compound & system & theory & remark & result \\
\hline
methylated amorphous SiO2 (a model of SiOCH), with 2.8 Si-CH3 and 1.4 OH per nm², carrying the product of O-H* + Mo(NMe2)4 → O-Mo(NMe2)3* + HNMe2 & H2 adsorbed, 1.45 nm² cell & rev-vdW-DF2//r2SCAN+rVV10 & not checked against measurements; a bond of the adsorbed molecule is much longer than in the gas; one patch of a glass that a learned potential made; the slab may have a lower form & E_ads of the molecule (negative = bound) -0.21 eV \\
amorphous HfO2 with 6.7 OH per 100 Å² of surface & reaction O-H* + SiH3(nBu) → O-SiH2(nBu)* + H2 (SiH3(nBu) = butylsilane), 1.19 nm² cell, gas at 10 Pa & transition-state theory on ωB97M-V//r2SCAN+rVV10 & r2SCAN+rVV10 missed its lab check on sticking probabilities; a lower path may exist; one patch of a glass that a learned potential made & log10(r_net / s⁻¹) per site at 150 °C, competing reactions neglected -8.5; log10(r_net / s⁻¹) per site at 250 °C, competing reactions neglected -7.3; log10(r_net / s⁻¹) per site at 350 °C, competing reactions neglected -6.5; log10(r_net / s⁻¹) per site at 450 °C, competing reactions neglected -5.8 \\